Computed values

TlIn2UCl8 [P2/m] / r²SCAN+rVV10 / electron mass within layers: 6.1 m_e / electron density of states mass: 4.6 m_e / effective density of conduction states at 300 K: 2.5e+20 per cm³ / distance to the next conduction band of its spin: 0.01 eV / distance to the conduction bottom of the other spin: 0.46 eV / hole mass: 6.0 m_e
elemental phosphorus [Pm] / r²SCAN+rVV10 / electron mass within layers: 0.48 m_e / electron density of states mass: 2.5 m_e / effective density of conduction states at 300 K: 9.8e+19 per cm³ / distance to the next conduction band: 0.04 eV / hole mass: 0.70 m_e / hole mass within layers: 0.52 m_e; vs experimental value: P (black phosphorus, orthorhombic, Cmce): hole mass = 0.238 m_e (single crystal, cyclotron mass in the a-c plane, field along b)